crystal	space group	theory	result
orthorhombic strontium aluminum silicide Sr₃Al₂Si₃	No. 63	r²SCAN	width of hyperbolic range 0.00 eV; mean interband ε2 from 800 to 2500 nm 17
orthorhombic Hf-Cu-Au compound HfCu₅Au₆	No. 71	r²SCAN	reflectance (450 nm) 57 %; reflectance (550 nm) 60 %; reflectance (633 nm) 63 %; reflectance (650 nm) 64 %
monoclinic scandium zirconium nickel silicide ScZrNiSi₂	No. 12	r²SCAN	quadrupole coupling size (Zr) 20.8 MHz; highest NQR line (Zr) 5.94 MHz; field gradient Vzz (Ni) 2.16 ×10²¹ V/m²; field gradient's asymmetry (Ni) 0.93; quadrupole coupling size (Ni) 8.46 MHz; highest NQR line (Ni) 4.80 MHz
monoclinic iron rhodium antimonide FeRh₃Sb₈	No. 10	r²SCAN	nearest neighbours (Fe–Sb) 2.62 Å; nearest neighbours (Rh–Sb) 2.63 Å